Simulation summary

MACE-MPA-0 (machine-learned potential) run on Sr5Si4 in C2/m, (010) face, thickness t = 4.8 Å finished: γ_surf = 0.6 J m-2
HSE06 hybrid DFT run on V8W in I4/mmm, vanadium-site manganese (14-fold site), on 1 of 24 sublattice sites finished: average DOS within approximately ±0.4 eV of the Fermi level = 0.995 states/eV per atom